DFT results

Q: What does PBEsol give for the (100) surface plane of MgIrZn2 [I-4m2] (d_slab = 7.5 Å) (remark: doubtful)?
A: The density of electronic states g(E) within roughly 0.2 eV on either side of the Fermi level is 0.564 states/eV per atom.

Task: estimate the r2SCAN result for the (11-20) surface plane of CoCuSnBi [P3m1] (d_slab = 6.1 Å).
Answer: density of electronic states g(E) within roughly 0.2 eV on either side of the Fermi level 0.779 states/eV per atom

Q: What does OFR2 give for ScHfN2 [P4/mmm]?
A: The density of electronic states g(E) within roughly 0.2 eV on either side of the Fermi level is 0.211 states/eV per atom and the Fermi velocity averaged over the Fermi surface is 9.099 10⁵ m/s.

Q: What does HSE06 give for the (100) surface plane of Ag4Zn2Ga5 [C2/m] (d_slab = 9.5 Å)?
A: The density of electronic states g(E) within roughly 0.2 eV on either side of the Fermi level is 0.265 states/eV per atom.